When the reaction aniline → NHPh* + H* (by N-H scission, opening one of the surface's Si-Si bonds) on Si(100)-(2×1), with one NH2 and one H on each dimer, and every NH2 on the same side of the row (1.18 nm² cell) is calculated with r2SCAN+rVV10, the length of the new H-Si bond in the product is 1.48 Å and the length of the new N-Si bond in the product is 1.75 Å.